DFT results

Within rev-vdW-DF2//r2SCAN+rVV10, pentanenitrile adsorbed on clean Mo(110) surface (in-plane cell area 1.12 nm²) (remark: this method missed its lab check on desorption) is found to have a molecular ΔE_ads (negative for binding) of -3.44 eV.